We ran RPBE//rev-vdW-DF2 on Ru(CH3C(CH2)CH3)Cl(CO)3 adsorbed on the Al/Ru-terminated RuAl(110) surface (remark: the same calculation in rev-vdW-DF2 missed its lab check; a ligand is bound by another atom than usual) and found that its formation energy relative to Ru(s), CH4(g), H2O(g), HCl(g) and H2(g) is 7.37 eV. When a missing Mo atom near the interface between an amorphous HfO2 overlayer and monolayer MoS2 (3.1 Å into the monolayer MoS2 from interface 2, at a site bonded to 6 S, Fermi level at the VBM of monolayer MoS2, against bcc Mo) is calculated with HSE06+D3(BJ) (remark: one site in one model; the carrier is trapped on other atoms nearby; not converged with the cell's size; a hybrid's energy for a metal is a doubtful reference; not checked against measurements), the E^f (q = +1) is 6.72 eV, the E^f (q = -2) is 10.34 eV and the E^f (q = -3) is 12.49 eV. We ran optB88-vdW//rev-vdW-DF2 on a SiH2Cl adsorbate on Si-terminated NbSi2(10-12) bearing 16.9 Nb atoms nm⁻² (A = 1.53 nm²) (remark: the same calculation in rev-vdW-DF2 missed its lab check on clean surfaces; the surface itself rearranges; the layer rearranges into a lower form than its reference; an adsorbed state may be short-lived; the layer is metastable) and found that its formation energy taking SiH4(g), HCl(g) and H2(g) as reference states is -2.98 eV and its adsorption energy difference from the bare surface (positive if weaker) is -1.38 eV. We ran HISS on V_O near the Al2O3/GaAs(001) interface (Ga-terminated GaAs) (1.3 Å into the amorphous Al2O3 from interface 2, the lower cation-terminated (001) face of GaAs against Al2O3, at a site bonded to 2 Al + 1 Ga, Fermi level at the VBM of GaAs, against O2 molecules) (remark: one site in one model; not checked against measurements) and found that its E^f (q = +1) is 3.73 eV and its E^f (q = 0) is 4.76 eV. When Ga on Hf's site near the interface of amorphous HfO2 on amorphous InGaZn4O7 (6.0 Å into the amorphous HfO2 from interface 2, at a site bonded to 6 O, Fermi level at the VBM of amorphous InGaZn4O7, against α-Ga and hcp Hf) is calculated with HISS (remark: one site in one model; a hybrid's energy for a metal is a doubtful reference; not checked against measurements), the E^f (q = +2) is 4.28 eV, the E^f (q = +1) is 4.74 eV and the E^f (q = -1) is 9.26 eV. We ran r²SCAN+rVV10//rev-vdW-DF2 on Ir(cod)Cp adsorbed on Ir(111) precovered with 1.2 (Cp) per nm² (1.61 nm² cell, cod: 1,5-cyclooctadiene) (remark: the same calculation in rev-vdW-DF2 missed its lab check on clean surfaces) and found that its formation energy (against Ir(cod)Cp(g)) is -1.33 eV. When CH2CCH2O adsorbed on Co(0001) is calculated with optB88-vdW//rev-vdW-DF2 (remark: the same calculation in rev-vdW-DF2 missed its lab check), the formation energy taking CH4(g), H2O(g) and H2(g) as reference states is 3.19 eV. When H/RhAl(110) (Al/Rh termination, Cl precoverage 6.9 nm⁻²) (A = 1.01 nm²) is calculated with r²SCAN+rVV10//rev-vdW-DF2 (remark: the same calculation in rev-vdW-DF2 missed its lab check on clean surfaces), the reaction energy of formation from gaseous H2 is -0.46 eV and the adsorption energy difference from the bare surface (positive if weaker) is 0.15 eV. We ran rev-vdW-DF2 on HCO adsorbed on Rh(111) precovered with 1.9 (Cp) per nm² (1.57 nm² cell) (remark: this method missed its lab check on clean surfaces) and found that its formation energy taking CH4(g), H2O(g) and H2(g) as reference states is 1.15 eV. We ran r²SCAN on substitutional indium (In_Si) near the interface in an amorphous SiO2-on-InGaZnO4 stack, both layers amorphous (2.1 Å into the amorphous SiO2 from interface 1, at a site bonded to 4 O, Fermi level at the VBM of amorphous InGaZnO4, against tetragonal In and Si) (remark: one site in one model; includes a wider rearrangement of the stack; not checked against measurements) and found that its E^f (q = -1) is 7.62 eV. When AlBrI3 adsorbed on the ZrAl3(110) surface, D0₂₃ structure, Al-terminated is calculated with RPBE//rev-vdW-DF2 (remark: the same calculation in rev-vdW-DF2 missed its lab check; some starts fell apart, so it may be short-lived), the E_form using solid Al and HBr, HI and H2 gases as references is -4.79 eV. We ran r²SCAN+rVV10//rev-vdW-DF2 on CH2N(CH2)CH2 adsorbed on Al/Cu-terminated η2-CuAl(001) (axes b < c < a) (remark: the same calculation in rev-vdW-DF2 missed its lab check) and found that its formation energy taking CH4(g), NH3(g) and H2(g) as reference states is 3.14 eV. We ran HISS on a W vacancy near the interface of hexagonal BN on monolayer WSe2 (3.2 Å into the monolayer WSe2 from interface 2, at a site bonded to 6 Se, Fermi level at the VBM of monolayer WSe2, against bcc W) (remark: one site in one model; includes a wider rearrangement of the stack; the carrier is trapped on other atoms nearby; not converged with the cell's size; a hybrid's energy for a metal is a doubtful reference; not checked against measurements) and found that its E^f (q = -1) is 6.81 eV, its E^f (q = -2) is 8.01 eV and its E^f (q = -3) is 9.98 eV. We ran rev-vdW-DF2 on HCOO on MeCp-covered Ru(0001) (MeCp coverage 1.9 nm⁻²) (A = 1.59 nm²) (remark: this method missed its lab check on clean surfaces) and found that its formation energy taking H2O(g), CH4(g) and H2(g) as reference states is 0.43 eV. We ran HISS on a vacant O site near the interface of orthorhombic-phase HfO2(100) on amorphous SiO2 (5.7 Å into the amorphous SiO2 from interface 1, at a site bonded to 2 Si, Fermi level at the VBM of orthorhombic HfO2, against O2 molecules) (remark: one site in one model; includes a wider rearrangement of the stack; not converged with the cell's size; not checked against measurements) and found that its E^f (q = -1) is 12.19 eV and its E^f (q = -2) is 17.98 eV. We ran HSE06 on H at an interstitial site in amorphous In-Sn-Zn oxide (In:Sn:Zn = 3:1:2 at. ratio) (average for 4 sites where 2 In and 1 Zn surround the hydroxyl oxygen, Fermi energy at the conduction band edge, chemical potential set by ½H2) (remark: a learned potential made the glass; not checked against measurements) and found that its defect formation energy E^f[X^q] for q = +1 is -1.10 eV. When O_i near the a-HfO2/a-InGa3Zn2O8 interface (in a-HfO2 0.7 Å from interface 1, bound to 1 O at charge +2, to 2 Hf + 2 Zn at charge -2, Fermi energy at the a-InGa3Zn2O8 valence-band edge, against the isolated O2 molecule) is calculated with r²SCAN (remark: one site in one model; includes a wider rearrangement of the stack; not checked against measurements), the E^f (q = -1) is 1.95 eV and the E^f (q = -2) is 2.73 eV. When SiH3SiH2SiH2 adsorbed on the CH3CH(CH3)O-precovered, Si-terminated C54-TiSi2(111) surface (4.4 CH3CH(CH3)O/nm²) (A = 1.36 nm²) is calculated with optB88-vdW//rev-vdW-DF2 (remark: the same calculation in rev-vdW-DF2 missed its lab check on clean surfaces; the surface itself rearranges; the layer rearranges into a higher form than its reference, and a lower one may exist; the layer has a lower arrangement that the search missed; the search may have missed a lower arrangement of the layer), the ΔE_f [SiH4(g)/H2(g) reference] is 0.51 eV and the adsorption energy difference from the bare surface (positive if weaker) is 1.11 eV. When V_O near the Al2SiO5/GaN(0001) interface (a-Al2SiO5/GaN(000-1) N-face, interface 2, 4.8 Å into the a-Al2SiO5, site bonded to 3 Al, E_F = E_VBM(GaN), O2 molecule reference) is calculated with r²SCAN (remark: one site in one model; not converged with the cell's size; not checked against measurements), the E^f (q = 0) is 6.41 eV. We ran optB88-vdW//rev-vdW-DF2 on SiCl adsorbed on Ni-terminated δ-Ni2Si(100) (axes b < a < c) precovered with 3.8 SiCl per nm² (A = 1.05 nm²) (remark: the same calculation in rev-vdW-DF2 missed its lab check on clean surfaces) and found that its formation energy taking SiH4(g), HCl(g) and H2(g) as reference states is -1.85 eV and its adsorption energy difference from the bare surface (positive if weaker) is -0.18 eV. We ran HSE06 (relaxed in HSE06) on low-density a-InGaZnO4 (4.75 g/cm³) with interstitial O (at a site where it rests at charge 0 as a peroxide ion, with O bonded to Ga at 1.90 Å, In at 2.28 Å, and O bonded to Zn at 2.15 Å, In at 2.25 Å, In at 2.26 Å, Fermi level at the conduction band minimum, against ½O2) (remark: a learned potential made the glass; not checked against measurements, and a related check on crystals missed; one site in one model; includes a lasting rearrangement of the glass) and found that its defect formation energy E^f[X^q] for q = -2 is -1.83 eV. We ran HISS on O vacancy in the vicinity of the a-HfO2/a-La2O3 interface (1.3 Å from interface 1 in a-HfO2, coordinated by 3 Hf and 1 La, E_F at the a-La2O3 VBM, chemical potential referenced to O2 molecules) (remark: one site in one model; the defect moves or rebonds away from this site; a lower structure may be missing; not checked against measurements) and found that its E^f (q = +2) is -2.04 eV. When self-trapped holes (a peroxide at charge +2) in amorphous Ga-Zn oxide (Ga:Zn = 2:1) (arithmetic mean over sites at the VB maximum, E_C − E_F = 0, reference: pristine film) is calculated with HISS (remark: a learned potential made the glass; not checked against measurements, and a related check on crystals missed), the defect formation energy E^f[X^q] for q = +2 is 5.79 eV. When C2(ads) on Ti5Si3(0001) with Si/Ti termination is calculated with optB88-vdW//rev-vdW-DF2 (remark: the same calculation in rev-vdW-DF2 missed its lab check; the program warned about an electronic state; an adsorbed atom has sunk below the surface), the ΔE_f [CH4(g)/H2(g) reference] is 0.86 eV. We ran r²SCAN on Hf on the Si site near the interface of SiO2 on Si3N4 (1.3 Å into the amorphous SiO2 from interface 2, at a site bonded to 1 N + 3 O, Fermi level at the VBM of amorphous Si3N4, against hcp Hf and Si) (remark: one site in one model; not checked against measurements) and found that its E^f (q = 0) is -1.40 eV. When oxygen interstitial (O_i) in amorphous In-Ga oxide with In:Ga = 1:5 (mean over 5 sites with 3 Ga around the defect's anion, Fermi level at the conduction band minimum, against ½O2) is calculated with HSE06 (remark: a learned potential made the glass; not checked against measurements, and a related check on crystals missed), the defect formation energy E^f[X^q] for q = -2 is -1.74 eV. We ran HISS on interstitial O near the interface of GeO2 on Ge(001) (1.2 Å into the Ge from interface 1, bonded to 2 Ge at charge 0, bonded to 2 Ge at charge -2, Fermi level at the VBM of Ge, against O2 molecules) (remark: one site in one model; its rebonding leaves an atom further out short of a bond; its depth differs with its charge; not checked against measurements) and found that its E^f (q = -1) is -0.23 eV. When O vacancy in the vicinity of the a-SiO2/a-Y2O3 interface (2-coordinated site (all Si) in a-SiO2, 5.6 Å away from interface 1, E_F at the top of the a-Y2O3 valence band, μ set by molecular O2) is calculated with HISS (remark: one site in one model; not checked against measurements), the E^f (q = 0) is 5.50 eV. When CH3CHOH on the (110) surface of molybdenum precovered with 10.7 oxygen atoms per nm² (A = 1.12 nm²) is calculated with r²SCAN+rVV10//rev-vdW-DF2 (remark: the same calculation in rev-vdW-DF2 missed its lab check on clean surfaces; the layer has a lower arrangement that the search missed), the formation energy taking CH4(g), H2O(g) and H2(g) as reference states is 1.14 eV. When interstitial C near the polar-face SiO2/4H-SiC interfaces, model 3 (0.6 Å into the amorphous SiO2 from interface 2, the C face, (000-1), of 4H-SiC against SiO2, bonded to 1 C + 1 O at charge +2, bonded to 1 C + 1 H + 1 O + 1 Si at charge -2, Fermi level at the VBM of 4H-SiC, against graphite) is calculated with HISS (remark: one site in one model; includes a wider rearrangement of the stack; a charge may be bound only by the small cell; not checked against measurements), the E^f (q = -1) is 6.09 eV. When a P vacancy near the interface of Al2O3 on In-terminated InP(001) (1.9 Å into the InP from interface 2, the lower cation-terminated (001) face of InP against Al2O3, at a site bonded to 4 In, Fermi level at the VBM of InP, against black P) is calculated with HISS (remark: one site in one model; not checked against measurements), the E^f (q = -1) is 4.36 eV, the E^f (q = -2) is 6.49 eV and the E^f (q = -3) is 8.53 eV. When a silicon monovacancy near the interface of Si2N2O with the (001) face of silicon (in Si, d = 3.5 Å from interface 2, site CN = 4 (Si), E_F − E_V(Si) = 0, referenced to Si) is calculated with HSE06 (remark: one site in one model; includes a wider rearrangement of the stack; the carrier is trapped on other atoms nearby; not checked against measurements), the E^f (q = -1) is 3.39 eV.